First-principles data

a-HfO<sub>2</sub> (6.7 F/nm²), surface O atom (bonded to 3 Hf, and to Cl of the adsorbate; 2.6 Å below the adsorbate-free surface's top heavy atom) beside intact adsorbed ClF3, 0.84 nm⁻² coverage
functional: HSE06 ΔSCF on r2SCAN+rVV10 geometries
remark: its lab check passed, but had no case like this; one small patch, and a learned potential made the glass; the surface is metastable, as it has a lower form; partly dissociated, with a bond stretched by over 18%; at best metastable, as a reacted form is lower
E<sub>B</sub>(O 1s) (adsorbate-free surface E<sub>vac</sub> = 0, calibrated to one experimental line): 536.45 eV
O 1s BE shift from the substrate signal: 0.82 eV